- Ta4BTe8 [Pbam]: r2SCAN+rVV10 bulk modulus K 29 GPa
- monoclinic InSe2 [C2/m]: derived from perturbation theory for the dielectric response (r2SCAN) maximum principal refractive index n_max 3.14, mean Born effective charge Z* of indium 3.31 e
- 9R-BaMnO3: r²SCAN total magnetic moment per atom 0.00 μ_B/atom
- AcMg2Cu [Cmcm]: r²SCAN total magnetic moment per atom 0.00 μ_B/atom